{"formula": "sodium yttrium orthosilicate", "sg": "Pnma", "case": "at 300 K", "xc": "r2SCAN", "frequency ω at which the normalized cumulative κL reaches 50% [cm⁻¹]": 70, "frequency ω at which the normalized cumulative κL reaches 90% [cm⁻¹]": 168}
{"formula": "Rb₃Cu₂Cl₇", "sg": "Ccce", "xc": "r2SCAN+rVV10", "total magnetic moment per atom [μ_B/atom]": 0.0}
{"formula": "La2Ta2O7F2", "sg": "C2/m", "xc": "r2SCAN", "remark": "without LO-TO splitting", "top zone-centre optical mode [cm⁻¹]": 890}
{"formula": "GaAlSe₃", "sg": "Cc", "case": "holes in the valence band", "xc": "r2SCAN+SOC", "absolute Seebeck coefficient S(T = 900 K) at doping level N = 1e+18 cm⁻³ [μV/K]": 738, "absolute Seebeck coefficient S(T = 900 K) at doping level N = 1e+19 cm⁻³ [μV/K]": 539, "absolute Seebeck coefficient S(T = 900 K) at doping level N = 1e+20 cm⁻³ [μV/K]": 342, "absolute Seebeck coefficient S(T = 900 K) at doping level N = 1e+21 cm⁻³ [μV/K]": 149}
{"formula": "kesterite Ag₂ZnSiSe₄", "case": "at 300 K", "xc": "r2SCAN", "phononic part of the thermal conductivity [W m-1 K-1]": 0.56, "κ_lat without phonon-isotope scattering [W m-1 K-1]": 0.56, "κph with boundary scattering for 100 nm grains [W m-1 K-1]": 0.50, "lattice heat diffusivity [mm²/s]": 0.35, "isochoric heat capacity Cv [MJ/(m³ K)]": 1.61, "heat-capacity-weighted anharmonic linewidth (% of frequency)": 5.4}
{"formula": "lithium orthotitanate", "sg": "Cmcm", "case": "holes in the valence band", "xc": "HSE06+SOC", "absolute Seebeck coefficient S(T = 900 K) at doping level N = 1e+18 cm⁻³ [μV/K]": 884, "absolute Seebeck coefficient S(T = 900 K) at doping level N = 1e+19 cm⁻³ [μV/K]": 685, "absolute Seebeck coefficient S(T = 900 K) at doping level N = 1e+20 cm⁻³ [μV/K]": 487, "absolute Seebeck coefficient S(T = 900 K) at doping level N = 1e+21 cm⁻³ [μV/K]": 290}
{"formula": "CuGaGeS4", "sg": "I-4", "xc": "r2SCAN", "formation enthalpy [eV atom⁻¹]": -0.6}
{"formula": "CaMo₂O₄", "sg": "Fd-3m", "case": "at 600 K", "xc": "r2SCAN+U", "frequency ω at which the normalized cumulative κL reaches 50% [cm⁻¹]": 67, "frequency ω at which the normalized cumulative κL reaches 90% [cm⁻¹]": 178}